According to r2SCAN with HSE06 band edges, tetragonal Ba₄Zr₃O₁₀ (space group No. 139) has a p-type pinning energy E_pin(p) − E_VBM of 1.00 eV.
According to r2SCAN with HSE06 band edges, monoclinic AuAsO₄ (space group No. 15) has a p-type pinning energy E_pin(p) − E_VBM of 0.46 eV.